Simulation summary

ordered CuAl$_{0.5}$Ga$_{0.5}$Se$_{2}$ in I$\bar{4}$, #82 by r2SCAN meta-GGA → lowest zone-centre optic mode frequency (negative when imaginary) 65.10 cm^-1
MoSTe in P$\bar{6}$m2, #187 by SevenNet-0 (machine-learned potential) (remark: doubtful: it includes the strain energy of another functional's geometry) → ΔH$_{f}$ -0.55 eV atom⁻¹